Relaxed structures from a DFT study of these cases:
- N on O's site with added F near the interface of amorphous SiO2 on amorphous InGaZnO4
- N on O's site near the interface of amorphous SiO2 on amorphous InGaZnO4

They can include metastable forms and reference structures, such as a clean host or a free molecule. Learned potentials proposed many of the starting structures, and made any amorphous part.

A periodic cell (FGa20In20NO149Si35Zn20, charge -2), relaxed in HSE06:
246
Lattice="11 0 0 0 11 0 0 0 26.3236" pbc="T T T"
O 6.886 4.569 0
O 7.626 9.973 0.138
Si 9.312 10.052 0.087
O 9.766 0.532 0.34
O 6.737 1.905 0.375
O 4.657 3.777 0.543
O 1.531 7.525 0.529
Zn 8.865 2.131 0.61
Zn 0.456 5.806 0.623
Ga 6.289 0.173 0.7
O 2.181 2.543 0.716
O 2.217 10.538 0.788
In 5.397 5.808 0.94
O 9.553 6.044 1.02
O 6.713 7.416 1.099
O 9.964 9.033 1.186
Zn 2.953 3.911 2.024
In 8.658 7.556 1.99
Ga 0.854 8.683 2.002
In 1.911 1.031 2.193
O 9.028 3.198 2.179
O 1.032 4.756 2.222
O 6.038 10.779 2.438
O 4.291 5.406 2.66
Zn 4.585 9.415 2.745
Ga 10.646 3.636 2.884
O 2.595 8.463 2.873
O 5.977 2.852 3.129
O 0.731 10.303 3.071
O 10.841 7.488 3.151
O 0.435 2.035 3.293
O 3.485 10.931 3.334
O 3.137 2.518 3.422
Zn 7.853 2.505 3.535
Zn 3.604 6.997 3.733
O 8.125 8.52 3.729
Ga 5.533 4.503 3.792
Zn 7.362 10.277 3.88
In 5.007 1.23 3.979
O 6.987 5.619 3.977
Zn 0.705 5.921 4.022
O 8.563 0.776 4.193
O 5.089 8.192 4.158
Ga 2.188 9.884 4.186
O 10.237 4.568 4.47
In 10.637 0.606 4.611
O 2.388 6.167 4.944
Zn 6.758 7.4 4.9
In 9.876 8.172 4.919
Ga 2.555 2.233 5.171
O 6.042 10.869 5.188
O 1.778 0.571 5.378
O 4.719 4.549 5.423
O 7.311 3.033 5.487
In 8.242 4.934 5.555
O 2.679 9.022 5.708
O 10.797 9.803 5.662
O 4.258 1.902 5.923
Zn 4.988 9.325 5.946
O 8.555 6.956 5.973
O 1.781 3.625 6.066
O 0.195 6.979 6.141
Zn 10.834 3.66 6.21
O 10.15 1.837 6.26
Ga 3.109 4.96 6.295
In 7.95 1.167 6.35
Ga 1.906 7.541 6.511
Ga 5.524 3.389 6.715
O 6.128 7.938 6.804
O 8.217 10.21 6.955
O 9.497 4.726 7.28
In 2.01 10.505 7.251
O 3.037 6.41 7.438
O 6.643 4.719 7.474
Zn 10.06 9.883 7.51
O 6.152 1.707 7.592
Ga 10.038 6.598 7.595
O 4.194 10.141 7.587
Ga 4.494 0.943 7.725
O 3.905 3.91 7.795
Ga 7.577 8.606 7.822
O 2.751 1.303 8.241
Zn 5.571 6.49 8.186
O 1.623 8.623 8.199
Zn 10.469 1.712 8.304
O 9.399 8.214 8.259
O 8.532 2.058 8.361
O 0.335 10.994 8.407
Ga 7.974 3.894 8.54
Ga 2.507 3.066 8.649
O 0.377 6.104 8.845
O 0.666 3.25 8.861
F 7.368 6.891 8.887
O 6.898 9.497 9.348
Ga 6.853 1.282 9.405
In 2.277 6.985 9.408
O 4.454 7.539 9.518
O 5.019 0.68 9.702
Ga 10.757 4.631 9.741
In 4.784 9.552 9.677
O 6.745 3.12 9.829
O 8.919 4.827 9.84
Zn 0.897 9.624 9.966
O 3.258 3.086 10.408
Zn 5.108 3.819 10.616
O 5.998 5.596 10.729
O 3.138 5.76 10.829
In 8.386 9.494 10.807
O 2.925 10.105 10.765
O 10.297 10.331 10.792
O 7.709 0.636 10.911
In 3.23 1.104 11.073
Ga 7.836 5.757 11.123
O 1.369 8.049 11.138
O 9.822 2.495 11.295
Ga 4.666 6.669 11.375
O 0.355 4.959 11.462
O 8.704 7.353 11.487
Zn 2.192 4.271 11.593
Ga 10.603 0.912 11.736
In 7.773 2.615 11.713
O 1.327 1.541 11.948
O 5.615 2.446 12.107
O 4.786 8.447 12.079
In 0.319 6.873 12.478
N 7.935 4.535 12.581
Zn 9.981 4.043 12.655
In 2.74 8.936 12.697
O 7.54 9.49 12.739
O 3.588 1.243 13.174
O 4.627 5.693 13.176
O 9.99 0.09 13.342
Zn 8.482 7.856 13.388
Zn 7.928 0.235 13.479
Si 5.144 1.643 13.468
O 2.452 4.213 13.521
O 2.264 6.896 13.476
Ga 5.801 9.228 13.513
O 5.918 0.206 13.592
O 10.337 8.417 13.56
O 10.224 5.708 13.806
O 1.384 10.054 13.773
In 6.315 4.377 13.929
O 8.223 2.041 14.049
In 1.813 2.173 13.953
Si 3.182 5.621 13.952
O 10.788 2.806 14.055
Si 10.823 9.878 14.064
O 6.816 7.842 14.479
O 4.16 9.237 14.527
O 5.348 2.704 14.636
Si 9.467 2.551 14.957
Si 9.774 5.481 15.326
O 9.083 4.027 15.559
O 6.361 5.452 15.63
O 3.402 5.689 15.555
O 10.321 10 15.626
O 8.726 6.652 15.741
Si 7.094 6.839 15.744
O 2.106 2.068 15.935
Si 4.102 9.742 16.071
O 9.805 1.542 16.183
O 0.116 5.578 16.208
O 5.428 10.636 16.299
O 2.79 10.584 16.464
Si 9.546 0.006 16.613
O 7.94 10.79 16.59
Si 3.647 5.157 17.049
Si 2.506 1.064 17.088
O 4.481 3.796 17.067
O 6.661 7.559 17.124
O 4.207 8.534 17.134
Si 6.543 0.223 17.28
O 6.36 1.826 17.419
O 2.178 4.942 17.732
Si 0.654 5.471 17.697
Si 5.008 2.568 17.933
Si 5.252 7.582 17.906
O 3.825 1.475 17.957
O 4.487 6.173 17.998
O 10.054 10.737 18.122
O 1.35 0.981 18.22
O 0.599 6.977 18.312
O 10.663 4.52 18.56
O 6.418 10.603 18.777
Si 0.002 0.69 19.013
O 10.139 2.029 19.304
O 5.363 3.105 19.429
O 5.688 8.14 19.377
O 2.603 8.131 19.642
Si 1.176 7.373 19.747
Si 10.382 3.532 19.796
Si 5.839 9.662 19.938
O 4.321 10.008 20.411
O 0.349 10.993 20.422
O 3.126 3.961 20.497
O 0.173 8.365 20.536
O 1.386 6.014 20.58
Si 4.712 3.836 20.689
O 9.121 4.044 20.692
O 0.666 3.502 20.765
O 5.242 5.356 20.883
Si 3.332 8.837 20.909
Si 1.791 4.567 21.136
Si 0.616 9.709 21.34
O 6.726 9.817 21.269
O 4.056 7.665 21.771
O 2.17 9.555 21.77
O 5.003 2.987 22.027
Si 5.021 6.411 22.084
Si 8.834 3.943 22.278
O 6.493 6.955 22.401
O 7.568 2.991 22.547
O 1.933 4.77 22.721
O 10.803 9.845 22.704
O 8.907 8.032 22.817
Si 6.754 10.354 22.811
O 6.077 0.817 22.941
O 8.541 5.406 22.945
Si 6.131 2.417 23.021
O 10.164 3.431 23.027
O 8.332 10.592 23.132
Si 7.869 6.866 23.197
O 4.39 5.585 23.351
Si 9.432 9.456 23.415
O 6.109 9.312 23.831
Si 2.936 5.106 23.926
O 5.797 2.922 24.517
Si 10.577 3.477 24.597
O 0.756 2.402 24.826
O 2.982 3.738 24.793
O 2.392 6.393 24.752
O 7.604 6.896 24.799
O 9.704 9.357 24.992
O 3.013 0.978 25.064
O 2.836 9.121 25.077
O 10.899 4.973 25.173
Si 2.267 2.406 25.431
O 9.157 3.204 25.357
In 8.708 5.286 25.687
Si 2.75 7.63 25.747
In 6.215 8.448 25.654
Si 3.2 10.536 25.852
Si 5.965 3.232 26.097
O 4.301 7.33 26.241
O 4.811 10.349 26.247

A periodic cell (Ga20In20O150Si35Zn20), relaxed in r2SCAN:
245
Lattice="11 0 0 0 11 0 0 0 26.3236" pbc="T T T"
Si 9.329 10.056 0.104
O 7.669 10.094 0.229
Zn 8.769 2.061 0.311
Zn 0.599 5.817 0.31
O 9.934 0.545 0.413
O 6.717 1.9 0.398
O 1.918 2.419 0.544
O 1.656 7.5 0.524
O 4.565 3.635 0.574
Ga 6.181 0.159 0.703
O 1.994 10.377 0.697
O 9.759 6.035 1.025
In 5.436 5.821 1.055
O 6.844 7.396 1.107
O 10.049 9.049 1.139
In 0.804 0.912 1.516
O 9.082 3.419 1.69
Zn 2.975 3.622 1.862
O 1.229 4.785 1.944
Ga 1.006 8.772 1.881
In 8.799 7.526 2.036
Ga 10.679 3.848 2.534
O 5.948 10.86 2.469
O 4.325 5.464 2.77
Zn 4.599 9.437 2.84
Zn 7.897 2.638 2.944
O 2.694 8.601 2.876
O 0.64 10.4 3.019
O 0.245 2.176 3.068
O 10.996 7.632 3.119
O 3.225 2.537 3.426
O 6.147 3.009 3.477
Zn 1.085 6.085 3.459
O 8.237 8.627 3.698
Zn 7.512 10.396 3.662
O 7.079 5.778 3.834
Zn 3.665 7.082 3.791
O 8.476 1.095 3.894
Ga 5.578 4.691 3.935
In 4.979 1.362 4.025
O 10.416 4.833 4.102
O 3.791 10.677 4.116
Ga 2.099 10.113 4.15
O 5.163 8.202 4.325
In 10.478 0.908 4.609
Zn 6.924 7.584 4.935
In 10.082 8.338 4.94
O 2.384 6.188 4.953
Ga 2.498 2.32 5.106
In 8.587 5.135 5.13
O 6.304 0.003 5.171
O 1.468 0.798 5.381
O 1.549 9.187 5.614
O 9.738 10.22 5.647
O 4.979 4.751 5.688
Zn 0.44 4.96 5.838
Zn 5.013 9.573 5.789
O 4.121 1.954 5.924
O 8.611 7.042 5.947
O 1.856 3.745 6.113
In 7.681 1.141 6.151
O 7.639 3.599 6.231
O 0.172 6.964 6.23
O 9.673 1.822 6.389
Ga 3.259 5.056 6.377
Ga 1.842 7.683 6.601
O 6.265 8.306 6.932
O 9.881 4.838 6.993
Ga 5.989 3.95 7.093
O 3.945 10.324 7.156
O 3.272 6.725 7.334
In 1.858 10.685 7.274
Ga 9.172 3.234 7.461
Ga 4.456 1.065 7.579
O 6.114 2.104 7.588
Zn 9.818 10.409 7.569
Ga 9.909 6.748 7.699
Zn 5.213 7.02 7.947
O 7.806 10.839 7.949
O 3.592 4.089 7.984
Ga 7.557 8.962 8.048
O 9.369 8.498 8.139
O 1.635 8.743 8.252
O 2.722 1.349 8.414
O 5.996 5.286 8.357
O 0.221 0.14 8.612
Ga 2.169 3.104 8.581
O 0.651 6.194 8.694
O 8.629 2.358 8.957
O 0.346 3.272 8.981
Ga 6.983 1.359 9.225
O 5.227 0.541 9.326
O 9.091 5.798 9.326
In 2.403 7.131 9.44
Zn 10.331 1.594 9.613
Zn 4.735 4.328 9.62
Ga 10.764 4.93 9.642
O 4.508 7.853 9.654
O 7.259 8.489 9.872
Zn 0.916 9.641 9.968
O 6.176 3.049 10.323
In 4.867 9.804 10.319
O 3.006 3.14 10.359
Ga 7.957 6.737 10.445
O 3.54 5.697 10.603
O 7.598 0.477 10.801
O 2.738 10.135 10.756
In 3.042 1.175 10.863
O 7.229 3.795 11.099
In 8.606 9.637 11.115
O 10.523 10.441 11.096
O 1.397 7.976 11.187
O 0.451 4.985 11.377
Ga 4.807 6.884 11.356
O 6.525 6.245 11.505
O 9.957 2.165 11.603
Zn 2.378 4.44 11.592
O 9.161 7.493 11.677
O 4.585 0.494 12.081
In 7.869 2.048 12.089
O 4.777 8.616 12.162
Ga 10.931 0.718 12.39
O 1.578 1.503 12.396
In 0.146 6.871 12.467
Zn 10.642 3.727 12.629
In 2.668 8.961 12.765
In 6.149 4.611 12.925
O 7.621 9.505 12.969
O 5.996 2.519 13.066
O 4.434 5.851 13.084
Si 5.088 1.21 13.453
O 2.373 4.286 13.554
O 9.99 5.354 13.61
O 2.11 6.937 13.575
Zn 8.488 7.839 13.565
Ga 5.8 9.205 13.677
O 9.957 10.85 13.741
O 1.347 10.006 13.937
Si 3.08 5.708 14.011
O 10.382 8.192 13.97
O 6.065 0.07 14.106
O 8.396 1.948 14.167
O 10.94 2.621 14.217
Zn 7.993 0.009 14.284
In 2.054 2.263 14.366
Si 10.87 9.659 14.438
O 3.953 1.624 14.47
O 6.679 7.709 14.464
O 4.088 9.206 14.58
O 6.602 5.054 14.842
Si 9.603 2.451 15.133
Si 9.733 5.352 15.22
Si 6.983 6.462 15.476
O 3.48 5.668 15.579
O 8.638 6.509 15.56
O 9.207 3.905 15.718
O 0.109 5.654 16.014
O 10.45 9.824 16.01
Si 4.045 9.574 16.168
O 9.86 1.411 16.34
O 1.781 1.937 16.343
O 5.428 10.329 16.53
O 7.955 10.725 16.504
O 2.778 10.447 16.618
Si 9.576 10.9 16.832
O 6.434 6.813 16.942
O 4.407 3.646 16.961
O 4.15 8.225 17.048
Si 3.559 5.015 17.063
Si 6.552 0.105 17.33
Si 2.418 0.875 17.332
O 6.267 1.7 17.357
Si 0.578 5.478 17.546
O 2.043 4.795 17.595
Si 4.941 2.472 17.935
Si 5.188 7.292 17.855
O 3.77 1.38 18.101
O 4.315 5.959 18.151
O 0.621 6.973 18.181
O 10.533 4.572 18.387
O 9.863 10.69 18.389
O 1.353 0.561 18.517
O 6.652 10.544 18.843
Si 10.916 0.625 19.214
O 10.186 2.057 19.197
O 5.838 8.03 19.163
O 5.341 3.121 19.37
O 2.627 8.109 19.508
Si 1.171 7.413 19.622
Si 10.346 3.583 19.651
Si 5.948 9.511 19.87
O 4.409 9.894 20.221
O 0.197 8.47 20.368
O 9.042 4.024 20.515
O 3.145 4.111 20.451
O 1.329 6.101 20.54
O 0.658 3.596 20.583
O 0.113 0.078 20.715
Si 4.72 3.854 20.659
Si 3.36 8.804 20.776
O 5.382 5.321 20.908
Si 1.759 4.646 21.058
O 6.717 9.599 21.281
Si 0.629 9.693 21.358
O 2.228 9.594 21.619
O 4.061 7.617 21.652
O 4.917 2.936 21.979
Si 8.754 3.943 22.103
Si 5.021 6.383 22.078
O 7.486 3.012 22.436
O 6.411 6.99 22.579
O 1.838 4.764 22.666
O 8.499 5.412 22.724
Si 6.838 10.319 22.749
O 6.123 0.774 22.788
O 10.111 3.421 22.808
O 8.877 8.008 22.824
O 10.942 9.585 22.799
Si 6.087 2.374 22.942
O 8.444 10.592 22.936
Si 7.877 6.809 23.204
O 4.311 5.526 23.282
Si 9.461 9.418 23.372
Si 2.877 5.026 23.863
O 6.267 9.408 23.933
Si 10.493 3.433 24.377
O 5.752 2.805 24.481
O 0.648 2.313 24.592
O 2.926 3.622 24.687
O 2.376 6.27 24.797
O 7.728 6.779 24.825
O 2.864 0.855 24.985
O 2.882 9.031 25.011
O 9.628 9.447 24.971
O 9.047 3.131 25.102
O 10.835 4.881 25.051
Si 2.136 2.308 25.259
In 6.361 8.348 25.64
Si 2.848 7.551 25.707
Si 3.106 10.452 25.817
In 8.707 5.157 25.855
Si 5.866 3.184 26.056
O 4.406 7.256 26.16
O 6.772 4.533 26.287
O 4.678 10.378 26.317

A periodic cell (Ga20In20O150Si35Zn20), relaxed in r2SCAN:
245
Lattice="11 0 0 0 11 0 0 0 26.3236" pbc="T T T"
Si 9.375 10.088 0.116
Zn 0.639 5.786 0.342
O 7.719 10.133 0.257
O 9.995 0.571 0.407
O 6.757 1.925 0.352
Zn 8.809 2.089 0.354
O 1.656 7.5 0.535
Ga 6.202 0.198 0.607
O 1.969 2.44 0.551
O 4.614 3.652 0.586
O 2.045 10.391 0.706
O 9.786 6.015 0.997
In 5.496 5.845 1.111
O 6.859 7.447 1.12
O 10.1 9.073 1.147
In 0.857 0.924 1.514
O 9.118 3.383 1.766
Zn 3.016 3.652 1.885
Ga 0.983 8.757 1.889
O 1.244 4.789 2.003
In 8.847 7.515 1.981
O 5.904 10.865 2.366
Ga 10.714 3.82 2.573
O 4.234 5.401 2.725
Zn 4.552 9.421 2.679
O 2.68 8.605 2.856
O 0.676 10.414 3.039
O 0.373 2.182 3.098
Zn 7.975 2.577 3.056
O 10.985 7.62 3.138
O 3.339 2.478 3.412
Zn 7.539 10.365 3.397
O 6.19 2.969 3.461
Zn 1.032 6.057 3.558
O 8.262 8.633 3.604
O 8.63 0.928 3.732
O 6.989 5.704 3.668
Zn 3.627 7.044 3.719
In 5.068 1.29 3.918
Ga 5.499 4.624 3.877
O 10.371 4.805 4.129
O 5.174 8.144 4.123
O 3.844 10.619 4.13
Ga 2.133 10.056 4.157
In 10.594 0.856 4.573
Zn 6.897 7.529 4.713
O 2.374 6.305 5
In 10.007 8.267 4.955
O 6.404 10.92 5.016
Ga 2.619 2.299 5.093
In 8.471 5.104 5.058
O 1.598 0.769 5.39
Zn 5.097 9.55 5.514
O 4.867 4.673 5.627
O 1.466 9.144 5.601
O 9.749 10.187 5.73
O 8.471 7.024 5.758
O 1.895 3.773 5.893
Zn 0.297 4.736 5.902
O 4.322 1.973 5.971
In 7.976 0.617 6.103
O 7.501 3.554 6.073
O 9.661 1.881 6.203
O 0.093 6.833 6.264
Ga 3.209 5.088 6.402
Ga 1.761 7.594 6.539
Ga 5.727 3.331 6.675
O 6.255 8.339 6.894
O 9.731 4.75 7.041
O 3.968 10.022 7.032
In 1.895 10.594 7.246
Ga 8.891 3.138 7.327
O 6.331 1.663 7.407
O 3.231 6.762 7.372
Ga 4.618 0.736 7.561
Zn 10.009 10.011 7.691
Zn 4.608 8.123 7.816
Ga 10.017 6.519 7.852
O 3.348 4.109 8.023
O 8.066 10.595 8.031
O 9.349 8.214 8.129
Ga 7.556 8.774 8.079
O 5.927 4.538 8.243
O 2.911 1.191 8.298
O 1.584 8.664 8.268
O 0.325 0.04 8.574
Ga 2.219 2.851 8.698
O 0.671 5.97 8.738
O 8.7 2.159 8.837
O 6.965 3.996 9.04
O 5.523 0.011 9.06
Ga 7.129 1.062 9.117
O 0.434 3.09 9.118
O 9.168 5.687 9.517
In 2.312 7.055 9.497
Zn 10.334 1.451 9.552
Zn 4.49 4.231 9.648
O 4.342 7.931 9.746
Ga 10.799 4.72 9.769
O 6.271 3.01 9.885
O 7.294 8.456 9.918
Zn 0.946 9.689 10.078
O 3.045 2.987 10.459
Ga 8.02 6.752 10.536
In 4.796 9.833 10.522
O 3.491 5.656 10.654
O 7.624 0.674 10.889
O 2.684 10.195 11.021
O 10.406 10.665 10.963
In 8.501 9.764 11.138
O 1.324 8.002 11.209
O 6.495 6.082 11.293
Ga 4.82 6.804 11.403
In 2.921 1.185 11.454
O 0.462 4.973 11.489
O 9.763 2.404 11.557
O 4.939 0.575 11.737
Zn 2.343 4.363 11.655
O 9.152 7.598 11.75
In 7.634 2.646 11.784
Ga 10.611 0.933 12.333
O 4.761 8.555 12.267
O 1.22 1.775 12.417
In 0.114 6.89 12.515
Zn 10.416 3.824 12.727
In 2.637 8.888 12.903
O 7.536 9.592 12.991
O 5.76 2.616 13.122
O 4.561 5.847 13.132
In 6.484 4.691 13.217
Si 5.069 1.185 13.263
O 2.49 4.261 13.609
O 2.158 6.88 13.553
Zn 8.509 7.981 13.633
O 3.514 1.28 13.677
O 9.959 5.484 13.714
O 9.895 10.908 13.688
Ga 5.762 9.194 13.778
Si 3.192 5.696 14.022
O 10.402 8.28 14
O 1.347 10.081 13.959
O 5.89 0.097 14.141
Zn 7.865 0.216 14.108
O 8.292 2.048 14.242
O 10.822 2.774 14.345
In 1.896 2.344 14.397
Si 10.854 9.775 14.424
O 6.744 7.771 14.526
O 4.059 9.129 14.697
Si 9.462 2.553 15.223
O 6.462 5.21 15.199
Si 9.721 5.439 15.328
O 3.516 5.718 15.606
Si 7.017 6.615 15.664
O 8.668 6.619 15.706
O 9.103 4.024 15.808
O 10.445 9.966 15.99
O 0.138 5.676 16.07
Si 4.02 9.576 16.265
O 9.799 1.518 16.424
O 1.952 2.034 16.358
O 7.93 10.751 16.548
O 5.411 10.336 16.574
O 2.774 10.505 16.664
Si 9.535 10.982 16.846
O 4.414 3.638 16.967
Si 3.627 5.046 17.074
O 6.517 7.162 17.085
O 4.087 8.278 17.219
Si 6.546 0.112 17.369
Si 2.452 0.934 17.386
O 6.264 1.709 17.388
O 2.115 4.866 17.637
Si 0.638 5.52 17.592
Si 4.964 2.502 17.978
Si 5.194 7.378 17.977
O 4.447 5.953 18.148
O 3.795 1.407 18.188
O 0.665 7.016 18.227
O 10.602 4.595 18.424
O 9.863 10.735 18.397
O 1.325 0.683 18.512
O 6.62 10.559 18.888
Si 10.894 0.678 19.229
O 10.141 2.1 19.263
O 5.772 8.061 19.343
O 5.384 3.19 19.385
O 2.658 8.125 19.606
Si 10.374 3.624 19.691
Si 1.192 7.44 19.682
Si 5.934 9.57 19.963
O 4.405 9.967 20.34
O 3.168 4.153 20.44
O 0.213 8.501 20.414
O 9.089 4.13 20.549
O 0.694 3.595 20.614
O 1.319 6.113 20.584
O 0.129 0.113 20.716
Si 4.741 3.914 20.669
O 5.38 5.387 20.93
Si 3.37 8.85 20.871
Si 1.785 4.66 21.079
O 6.751 9.676 21.34
Si 0.634 9.741 21.387
O 2.224 9.644 21.683
O 4.061 7.67 21.763
O 4.938 2.988 21.982
Si 8.789 3.998 22.13
Si 5.039 6.43 22.123
O 7.509 3.071 22.424
O 6.443 7.034 22.589
O 1.896 4.77 22.683
O 6.142 0.84 22.835
O 10.136 3.44 22.825
O 8.54 5.451 22.799
O 8.894 8.064 22.825
O 10.946 9.657 22.824
Si 6.857 10.387 22.806
Si 6.113 2.442 22.948
O 8.459 10.656 23.011
Si 7.903 6.865 23.224
O 4.362 5.549 23.328
Si 9.475 9.464 23.402
Si 2.925 5.033 23.888
O 6.274 9.466 23.973
Si 10.535 3.436 24.39
O 5.785 2.9 24.474
O 0.692 2.318 24.595
O 2.976 3.623 24.697
O 2.406 6.265 24.825
O 7.75 6.844 24.843
O 2.894 0.86 24.979
O 2.882 9.024 25.012
O 9.661 9.446 24.996
O 9.093 3.138 25.124
O 10.888 4.886 25.05
Si 2.178 2.317 25.266
Si 2.858 7.552 25.731
In 6.343 8.371 25.658
In 8.742 5.188 25.794
Si 3.123 10.451 25.8
Si 5.911 3.233 26.057
O 4.412 7.276 26.21
O 6.825 4.572 26.306
O 4.705 10.359 26.276
